{"formula": "4H-SiC", "case": "substitutional beryllium impurity at the carbon site, 4H, +1 charge state, spin-3/2, quasi-cubic (k) C site, C3v point symmetry", "xc": "HSE06 hybrid DFT", "remark": "this charge is never the stable one", "net spin on all the Be atoms [electrons]": 0.98, "net spin on all the C atoms [electrons]": 0.93, "net spin on all the Si atoms [electrons]": 1.09}